Computed values

formula, symmetry, case, theory, remark, result
added gallium atom in densified amorphous SiO2, -, "charge +3, Fermi level at mid-gap, mean over cells' lowest sites", r2SCAN+rVV10 on r2SCAN geometries, not checked against measurements; the glass is a bond-switching model, solution energy relative to bulk Ga 5.37 eV; dissolution energy with respect to a free Ga atom 2.34 eV
Ti, "P6_3/mmc, no. 194", Hf_Ti, optB86b-vdW on r2SCAN geometries, not checked against measurements, solution energy of Hf relative to bulk Hf 0.15 eV
Ni atom inserted into amorphous TiO2, -, "charge +2, Fermi level at mid-gap, mean over cells' lowest sites", PBEsol on r2SCAN geometries, not checked against measurements; a learned potential made the glass, solution energy relative to bulk Ni -0.48 eV; dissolution energy with respect to a free Ni atom -5.94 eV
Pd atom inserted into amorphous Pd80Si20, -, "relaxed from the largest voids, mean over sites", PBEsol on r2SCAN geometries, not checked against measurements; a learned potential made the glass, solution energy relative to bulk Pd 0.37 eV
an extra Ir atom in amorphous HfAl2O5, -, "charge +1, Fermi level at mid-gap, mean over cells' lowest sites", HSE06 on r2SCAN geometries, not checked against measurements; a learned potential made the glass; the glass settled further in some cells, dissolution energy with respect to a free Ir atom -4.18 eV
Ti2AlN, "P6_3/mmc, no. 194", Mn_Ti, PBEsol on r2SCAN geometries, not checked against measurements, solution energy of Mn relative to bulk Mn and bulk Ti 2.06 eV
Ti atom inserted into amorphous Al2O3, -, "charge +3, Fermi level at mid-gap, mean over cells' lowest sites", HSE06 on r2SCAN geometries, not checked against measurements; a learned potential made the glass, dissolution energy with respect to a free Ti atom -6.74 eV
TaN, P-62m, "P trapped at a vacancy of N, P next to 5 Ta and 2 N, including the vacancy's formation, P taken from P2 gas, removed N referred to the pure element", PBEsol on rescaled r2SCAN geometries, not checked against measurements, solution energy without ZPE correction 3.27 eV; dissolution energy with r2SCAN zero-point correction 3.34 eV
V2AlC, "P6_3/mmc, no. 194", "B_i, most stable site, B next to 3 Al and 3 V, B taken from B2H6 with release of H2", r2SCAN+rVV10 on rescaled r2SCAN geometries, not checked against measurements, solution energy without ZPE correction 1.84 eV; dissolution energy with r2SCAN zero-point correction 1.48 eV
Mo2C, "Pbcn, no. 60", Fe_i, PBEsol on r2SCAN geometries, not checked against measurements, solution energy of Fe relative to bulk Fe 3.61 eV
Ta, "P4_2/mnm, no. 136", "He–vacancy complex, the lowest of the inequivalent Ta sites, He next to 2 Ta, including the vacancy's formation, He taken from He gas", RPBE on rescaled r2SCAN geometries, not checked against measurements, solution energy without ZPE correction 4.79 eV; dissolution energy with r2SCAN zero-point correction 4.85 eV
RuO2, P42/mnm, "F trapped at a vacancy of Ru, F next to 2 Ru and 2 O, host O displaced off the lattice sites, including the vacancy's formation, F taken from HF with release of H2, removed Ru referred to the pure element", RPBE on rescaled r2SCAN geometries, "not checked against measurements; run without spin, though r2SCAN would give the crystal moments", solution energy without ZPE correction 5.32 eV; dissolution energy with r2SCAN zero-point correction 5.28 eV
WSi2, "I4/mmm, no. 139", "Pd_W, rich limits set by the pure elements or spontaneous vacancies, ignoring other compounds", RPBE on r2SCAN geometries, not checked against measurements; may not be converged with the cell's size, "defect formation energy of dissolved Pd, W-rich chemical potentials, bulk Pd reference 1.74 eV; defect formation energy of dissolved Pd, Si-rich chemical potentials, bulk Pd reference 0.83 eV"
ScAl, "Pm-3m, no. 221", "Ta_Al, rich limits set by the pure elements or spontaneous vacancies, ignoring other compounds", PBEsol on r2SCAN geometries, not checked against measurements, "defect formation energy of dissolved Ta, Sc-rich chemical potentials, bulk Ta reference -0.25 eV; defect formation energy of dissolved Ta, Al-rich chemical potentials, bulk Ta reference 0.69 eV"
MoSi2, "I4/mmm, no. 139", Co_i, optB86b-vdW on r2SCAN geometries, not checked against measurements; may not be converged with the cell's size, solution energy of Co relative to bulk Co 1.93 eV
Ta4N5, I4/m, "interstitial B, most stable site, B next to 3 N, B taken from α-rhombohedral B", r2SCAN+rVV10 on rescaled r2SCAN geometries, not checked against measurements, solution energy without ZPE correction 2.91 eV
NbAl3, "I4/mmm, no. 139", "P at a vacancy trap on the Al sublattice, the lowest of the inequivalent Al sites, P next to 8 Al and 4 Nb, including the vacancy's formation, P taken from PH3 with release of H2, removed Al referred to the pure element", PBEsol on rescaled r2SCAN geometries, not checked against measurements, solution energy without ZPE correction 0.42 eV; dissolution energy with r2SCAN zero-point correction 0.23 eV
NbB2, "P6/mmm, no. 191", "H_i, most stable site, H next to 1 B, H taken from H2 gas", RPBE on rescaled r2SCAN geometries, "not checked against measurements; the real crystal is probably full of vacancies, unlike this ideal one", solution energy without ZPE correction 2.39 eV; dissolution energy with r2SCAN zero-point correction 2.49 eV
Ni2Si, Pnma, "Zr on Ni's site, the lowest of the inequivalent sites", optB86b-vdW on r2SCAN geometries, not checked against measurements, solution energy of Zr relative to bulk Zr and bulk Ni 0.82 eV
Ti2N, "P4_2/mnm, no. 136", "Cl at a vacancy trap on the Ti sublattice, Cl next to 5 Ti and 4 N, including the vacancy's formation, Cl taken from Cl2 gas, removed Ti referred to the pure element", DFT (r2SCAN), not checked against measurements, solution energy without ZPE correction 2.87 eV; heat of solution with zero-point correction 2.90 eV
VN, P-6m2, "Si on V's site, rich limits set by the pure elements or spontaneous vacancies, ignoring other compounds", optB86b-vdW on r2SCAN geometries, not checked against measurements, "defect formation energy of dissolved Si, V-rich chemical potentials, bulk Si reference 3.78 eV; defect formation energy of dissolved Si, N-rich chemical potentials, bulk Si reference 1.05 eV"
Nb4N3, I4/mmm, interstitial Ir, optB86b-vdW on r2SCAN geometries, not checked against measurements, solution energy of Ir relative to bulk Ir 4.47 eV
extra Au atom in organosilicate glass (SiCOH) whose bridges are one-quarter CH2, -, "charge +1, Fermi level at mid-gap, mean over cells' lowest sites", r2SCAN+rVV10 on r2SCAN geometries, not checked against measurements; the glass is a bond-switching model, solution energy relative to bulk Au 3.40 eV; dissolution energy with respect to a free Au atom -0.42 eV
Au, "Fm-3m, no. 225", "Cl_i, most stable site, Cl next to 4 Au, Cl taken from HCl with release of H2", DFT (r2SCAN), "not checked against measurements; the small cell strains the interstitial, raising its energy", solution energy without ZPE correction 3.95 eV; heat of solution with zero-point correction 3.95 eV
La atom inserted into amorphous MoN, -, "relaxed from the largest voids, mean over sites", RPBE on r2SCAN geometries, "not checked against measurements; a learned potential made the glass; an estimate, as the glass settled further at some sites", solution energy relative to bulk La -1.60 eV
Ni2Al3, "P-3m1, no. 164", "Pd_Ni, rich limits set by the pure elements or spontaneous vacancies, ignoring other compounds", optB86b-vdW on r2SCAN geometries, not checked against measurements, "defect formation energy of dissolved Pd, Ni-rich chemical potentials, bulk Pd reference -0.17 eV; defect formation energy of dissolved Pd, Al-rich chemical potentials, bulk Pd reference -1.71 eV"
Al3O3N (amorphous), -, "one N2 molecule, at one cell's lowest site, centred 2.08 Å from the nearest atom of the undisturbed glass, closest contact N to O 2.34 Å", PBE0-D3(BJ) on r2SCAN+rVV10 geometries, "not checked against measurements; a learned potential made the glass; for the intact gas, which may also react with the glass", "gas insertion energy E_ins (w.r.t. the free gas, negative for binding) 1.80 eV"
IrSi, Pnma, Bi on Si's site, DFT (r2SCAN), not checked against measurements, solution energy of Bi relative to bulk Bi and bulk Si 2.89 eV
Ir atom inserted into amorphous MgAl2O4, -, "charge -1, Fermi level at mid-gap, mean over cells' lowest sites", DFT (r2SCAN), not checked against measurements; a learned potential made the glass, solution energy relative to bulk Ir 5.00 eV; dissolution energy with respect to a free Ir atom -2.10 eV
Ru, "P6_3/mmc, no. 194", "S–vacancy complex, S next to 9 Ru, including the vacancy's formation, S taken from S2 gas", DFT (r2SCAN), not checked against measurements, solution energy without ZPE correction 1.27 eV; heat of solution with zero-point correction 1.28 eV
NbSi2, "P6_222, no. 180", Au_Nb, DFT (r2SCAN), not checked against measurements, solution energy of Au relative to bulk Au and bulk Nb 3.82 eV
Ru2Al3, "I4/mmm, no. 139", "Na_Al, the lowest of the inequivalent sites, rich limits set by the pure elements or spontaneous vacancies, ignoring other compounds", RPBE on r2SCAN geometries, not checked against measurements, "defect formation energy of dissolved Na, Ru-rich chemical potentials, bulk Na reference 2.45 eV; defect formation energy of dissolved Na, Al-rich chemical potentials, bulk Na reference 3.57 eV"